DFT results

Q: What does r2SCAN+rVV10 give for W (110) (Im-3m) deposited on orthorhombic Ge₂ON₂ (110) (remark: this method failed a lab check: work of separation)?
A: The ideal work of separation is 2.89 J m⁻².

Task: estimate the r2SCAN+rVV10 result for trigonal Ag₂F (01-11) deposited on tetragonal TiAl₃ (101).
Answer: ideal work of separation 2.82 J m⁻², shortest nearest-neighbor distance across the interface 1.76 angstrom and contact potential difference Φ(Ag₂F) − Φ(TiAl₃) 0.29 eV

Q: What does r2SCAN+rVV10 give for orthorhombic GeS (100) deposited on monoclinic HgCdO₂ (100)?
A: The ideal work of separation is 0.66 J m⁻², the shortest nearest-neighbor distance across the interface is 1.98 angstrom and the interfacial dipole is -0.06 eV.

Task: estimate the r2SCAN+rVV10 result for monoclinic NbSb₂ (001) deposited on hexagonal MnBi (10-10).
Answer: ideal work of separation 1.49 J m⁻², shortest nearest-neighbor distance across the interface 2.74 angstrom and contact potential difference Φ(NbSb₂) − Φ(MnBi) -0.65 eV

Task: estimate the r2SCAN+rVV10 result for tetragonal PrOI (001) deposited on cubic ZrOS (100).
Answer: ideal work of separation 0.49 J m⁻², shortest nearest-neighbor distance across the interface 3.06 angstrom and interfacial dipole -0.82 eV

Q: What does r2SCAN+rVV10 give for P21/m Ir4Si5(001) on Pm-3m Fe4N(100)?
A: The ideal work of separation is 4.33 J m⁻², the shortest nearest-neighbor distance across the interface is 2.26 angstrom and the contact potential difference Φ(Ir₄Si₅) − Φ(Fe₄N) is 0.27 eV.

Task: estimate the r2SCAN+rVV10 result for NaCl (110) with an In (101) overlayer (remark: this method failed a lab check: a work of adhesion's change between two substrates).
Answer: ideal work of separation 0.33 J m⁻², effective work of adhesion min(W_sep, 2γ_metal) 0.33 J m⁻² and Young–Dupré contact angle 111 degrees

Task: estimate the r2SCAN+rVV10 result for tetragonal TaNi₂ (001) deposited on cubic HgPo (100).
Answer: ideal work of separation 3.00 J m⁻², shortest nearest-neighbor distance across the interface 2.75 angstrom and contact potential difference Φ(TaNi₂) − Φ(HgPo) 0.57 eV

Q: What does r2SCAN+rVV10 give for cubic Ag₂O (100) deposited on TiO₂ (100) (P4₂/mnm)?
A: The ideal work of separation is 1.38 J m⁻², the shortest nearest-neighbor distance across the interface is 1.81 angstrom and the interfacial dipole is -1.86 eV.

Q: What does r2SCAN+rVV10 give for orthorhombic Ag₃Sn (001) deposited on cubic Ta (100)?
A: The ideal work of separation is 3.04 J m⁻², the shortest nearest-neighbor distance across the interface is 2.80 angstrom and the contact potential difference Φ(Ag₃Sn) − Φ(Ta) is 0.44 eV.

Task: estimate the r2SCAN+rVV10 result for corundum-type In₂O₃ (11−20) with a Pd (111) overlayer (remark: this method failed a lab check: a work of adhesion's change between two substrates).
Answer: ideal work of separation 1.59 J m⁻², effective work of adhesion min(W_sep, 2γ_metal) 1.59 J m⁻² and Young–Dupré contact angle 99 degrees

Task: estimate the r2SCAN+rVV10 result for trigonal Co₂AlSi₂ (01-11) deposited on orthorhombic BaTiO₃ (010) (remark: this method failed a lab check: work of separation).
Answer: ideal work of separation 1.24 J m⁻²

Task: estimate the r2SCAN+rVV10 result for tetragonal WO₃ (001) deposited on cubic Bi₄Ge₃O₁₂ (100).
Answer: ideal work of separation 0.61 J m⁻², shortest nearest-neighbor distance across the interface 1.86 angstrom and interfacial dipole -0.99 eV

Q: What does r2SCAN+rVV10 give for Pm-3m TiRe(100) on P213 RuGe(100) (remark: this method failed a lab check: work of separation)?
A: The ideal work of separation is 4.60 J m⁻².

Q: What does r2SCAN+rVV10 give for OsB₂ (210) with a Sn (100) overlayer?
A: The ideal work of separation is 1.72 J m⁻², the Young–Dupré contact angle is 0 degrees and the interfacial separation is 1.59 angstrom.

Task: estimate the r2SCAN+rVV10 result for cubic Bi₁₂GeO₂₀ (110) deposited on tetragonal AlInP₂ (112) [zincblende (110)].
Answer: ideal work of separation 0.94 J m⁻², shortest nearest-neighbor distance across the interface 1.74 angstrom and interfacial dipole -0.69 eV